First-principles data

With DFT (r2SCAN), we obtain for a single Cd atom inserted into an amorphous SiCN:H network with 39 at.% H (charge state +2, averaged over the lowest-energy site in each cell) (remark: this method missed its lab check; the glass is a bond-switching model) a distance from Cd to its nearest atom of 2.08 Å.